a single Al adatom on Al(111) under 3% of biaxial tension; r2SCAN+rVV10; distance to the nearest Al atom (at its lowest site): 2.63 Å; height above the clean surface's outermost atom (at its lowest site): 1.93 Å; Bader charge (at its lowest site): 0.20 e; magnitude of its Hirshfeld spin moment (at its lowest site): 0.00 μB; energy in the hcp hollow less that in the fcc hollow: -0.052 eV